{"compound": "(11-20)-oriented ZrNi2Sn surface", "space_group": "P6_3/mmc, No. 194", "system": "10.6 Å thin film", "method": "MACE-MPA-0 (machine-learned potential)", "surface energy [J/m²]": 1.64}
{"compound": "IrSn", "space_group": "P-3m1", "system": "Ni substituting for Sn, 1 in 18", "method": "DFT-PBEsol", "N(E) within ~0.4 eV of E_F [states/eV per atom]": 0.565}
{"compound": "ZrI2", "system": "S-on-I substitution (S_I) (site 1 of 2) in a sheet, 1-in-24 replacement", "method": "DFT-PBEsol", "remark": "doubtful", "ionisation energy [eV]": 3.95}
{"compound": "Hf2NbAl", "space_group": "Cmcm, No. 63", "method": "TM", "N(E) within ~0.2 eV of E_F [states/eV per atom]": 0.814}
{"compound": "(110)-oriented Ir3Ni surface", "space_group": "Pmmm, No. 47", "system": "8.7 Å thin film", "method": "HSEsol", "remark": "doubtful: it includes the strain energy of another functional's geometry", "surface energy [J/m²]": 2.77}
{"compound": "ordered Cd0.5Hg0.5S", "space_group": "I-42d, No. 122", "system": "Ga-on-Cd substitution (Ga_Cd), 1-in-8 replacement", "method": "DFT (r2SCAN)", "cell length a [Å]": 5.898, "unit-cell edge length c [Å]": 11.77, "⟨d_NN⟩ (dopant site, 4-fold coordination) [Å]": 2.325, "per-atom volume change ΔV/V_0 [%]": -0.489}
{"compound": "LaScGa6", "space_group": "P4/mmm, No. 123", "system": "In-on-Ga substitution (In_Ga) (next to 8 Ga and 4 La), 1-in-24 replacement", "method": "r2SCAN+SOC", "ΔE_sub [eV]": 0.20}
{"compound": "Rh3Pt", "space_group": "I4/mmm, No. 139", "method": "DFT (r2SCAN)", "K_0 [GPa]": 281}
{"compound": "PdTeSe", "space_group": "P21/m", "system": "neutral Se vacancy, 48-atom cell", "method": "optB88-vdW", "N(E) within ~0.4 eV of E_F [states/eV per atom]": 0.435}
{"compound": "K2PtSb2", "space_group": "Cmcm", "system": "(100) surface, 13.8 Å film", "method": "DFT-PBEsol", "ionisation energy [eV]": 2.82}
{"compound": "Rb3Bi", "system": "film with its surfaces parallel to the (110) planes, ~10 Å thick", "method": "DFT-PBEsol", "cell length a [Å]": 6.302, "b [Å]": 8.912, "mean nearest-neighbour distance [Å]": 3.696, "out-of-plane distance between the outermost atoms [Å]": 7.188}
{"compound": "Mg2ZnO3", "system": "(001) film, about 13 Å thick ({100} on the underlying cubic axes), with Cu for the outermost Zn", "method": "HLE17", "calculated VBM–CBM gap [eV]": 0.00}
{"compound": "Sn2NiF6", "space_group": "P-3, No. 147", "system": "two-dimensional structure, layer count 2", "method": "r2SCAN+rVV10", "electron effective mass [m_e]": 2.26}
{"compound": "BaCdOPo", "space_group": "P6_3mc, No. 186", "method": "DFT (r2SCAN)", "formation energy from the elements [eV/atom]": -1.62}
{"compound": "(101)-oriented MoCo3Al2 surface", "space_group": "P4/mmm, No. 123", "system": "10.5 Å thin film", "method": "DFT (r2SCAN)", "N(E) within ~0.2 eV of E_F [states/eV per atom]": 0.636}
{"compound": "Hf3Pt2NiAl3", "space_group": "P31m, No. 157", "system": "neutral Pt-on-Hf antisite (Pt_Hf), 27-site supercell", "method": "DFT-PBEsol", "N(E) within ~0.4 eV of E_F [states/eV per atom]": 0.474}
{"compound": "(010)-oriented SnGeTe3 surface", "space_group": "Ima2, No. 46", "system": "18.9 Å thin film", "method": "MS-PBEl", "remark": "doubtful", "N(E) within ~0.2 eV of E_F [states/eV per atom]": 0.198}
{"compound": "(100)-oriented ordered Cs0.2Rb0.8F surface", "space_group": "C2/m, No. 12", "system": "5.8 Å thin film", "method": "optPBE-vdW", "remark": "doubtful: it includes the strain energy of another functional's geometry", "surface energy [J/m²]": 0.61}
{"compound": "RbNa5As2", "space_group": "Immm", "system": "(010) surface, 8.9 Å film", "method": "DFT (r2SCAN)", "surface energy [J/m²]": 0.29}
{"compound": "In4Ga2PAs5", "space_group": "Pmm2", "system": "Ge substituting for As (site 3 of 5), 1 in 10", "method": "r2SCAN+SOC", "remark": "doubtful: it includes the strain energy of another functional's geometry", "ΔE_sub [eV]": 1.37}
{"compound": "Ba2AgAuAs2", "space_group": "P-6m2, No. 187", "method": "PET-OMat-S (machine-learned potential)", "softest optical mode frequency at q = 0 (negative if unstable) [cm-1]": 52.25}
{"compound": "WCo3Al2", "space_group": "P4/mmm", "method": "DFT (r2SCAN)", "N(E) within ~0.2 eV of E_F [states/eV per atom]": 0.397}
{"compound": "Pd5Au", "space_group": "C2/m, No. 12", "system": "neutral interstitial C (C_i), Au-rich case, periodic cell with 36 atoms", "method": "hybrid DFT (HSE06)", "remark": "doubtful: it includes the strain energy of another functional's geometry", "E_f [eV]": 0.14}
{"compound": "MgB2", "system": "film with its surfaces parallel to the (10-11) planes, thickness ≈ 11 Å, Al substituted for the outermost Mg", "method": "DFT-PBEsol", "mean nearest-neighbour distance [Å]": 1.936, "out-of-plane distance between the outermost atoms [Å]": 8.751, "nearest-neighbor distance between a substituted site and the rest of the film [Å]": 2.298}